DFT results

When amorphous Mg50Si50 oxynitride with 36% N is calculated with HSE06 (remark: a learned potential made the glass), the calculated band gap E_g including band-tail states is 4.053 eV.